| compound | symmetry | functional | total magnetic moment per atom [μB per atom] |
|---|---|---|---|
| trigonal GaSe | P-3m1, no. 164 | HSE06+D3 | 0.0 |
| hexagonal GaPa2Ru3 | P63/mmc, no. 194 | r²SCAN | 0.0 |
| rhombohedral Ba2BiLuO6 | R-3, no. 148 | r²SCAN | 0.0 |
| hexagonal H3O3Y | - | r²SCAN | 0.0 |
| rhombohedral F3Na8O | R-3m, no. 166 | r²SCAN+rVV10 | 0.0 |
| AgCu2PSe3S | Pmn21 | r²SCAN | 0.0 |
| KSnSeCl | Pmn21 | r²SCAN+rVV10 | 0.0 |
| Rb3HfBiS2 | Imm2 | r²SCAN+rVV10 | 0.0 |
| cubic AuPbTl | F-43m, no. 216 | PBEsol | 0.0 |
| hexagonal GaZn3 | P63/mmc, no. 194 | PBEsol | 0.0 |
| cubic BNi3Sc | Pm-3m, no. 221 | r²SCAN | 0.0 |
| orthorhombic BrCuGeSe2 | Pmn21, no. 31 | r²SCAN+D4 | 0.0 |
| hexagonal IrNW2 | P-6m2, no. 187 | r²SCAN | 0.0 |
| trigonal I3KNa2O9 | P3c1, no. 158 | r²SCAN | 0.0 |
| tetragonal KLiTe | P4/nmm, no. 129 | r²SCAN+rVV10 | 0.0 |
| orthorhombic Cs2PtSe2 | Immm, no. 71 | r²SCAN+rVV10 | 0.0 |
| Ba2PtIrN2 | Pmmm | r²SCAN | 0.0 |
| NaLiS | Pnma | r²SCAN+rVV10 | 0.0 |
| hexagonal Ba3N2Ra3Sb2 | P-6m2, no. 187 | r²SCAN+rVV10 | 0.0 |
| tetragonal AgFeSe2 | P-4m2, no. 115 | r²SCAN+rVV10 | 0.0 |
| triclinic Ge2O5Sr | P-1, no. 2 | r²SCAN | 0.0 |
| cubic H4Pd3 | Pm-3m, no. 221 | r²SCAN | 0.0 |
| YP5 | P21/m | r²SCAN | 0.0 |
| Y3Sc3ReTe2 | P-62m | r²SCAN | 0.0 |
| tetragonal Al2PdRh | P4/mmm, no. 123 | r²SCAN | 0.0 |
| hexagonal Al2Au3La | P6/mmm, no. 191 | r²SCAN | 0.0 |
| celestine (SrSO4) | Pnma | r²SCAN | 0.0 |
| K3Lu2Zn5Ge5 | P-6m2 | r²SCAN | 0.0 |
| InSn2Br5 | P21/c | r²SCAN+rVV10 | 0.0 |
| monoclinic I2S2 | C2, no. 5 | r²SCAN | 0.0 |
| Li3H2 | R-3m | vdW-DF3-opt2 | 0.0 |
| rhombohedral B2Be2C | R-3m, no. 166 | r²SCAN | 0.0 |